When KCuSe [P63/mmc] is calculated with r2SCAN, the mass fraction released as Se in the first step is 14.5 %.

When MoSbSe2 [P3m1] is calculated with r2SCAN+rVV10, the mass fraction released as Se in the first step is 18.0 %.

When BiAl4Se5 [Amm2] is calculated with r2SCAN+rVV10, the mass fraction released as Se in the first step is 55.5 %.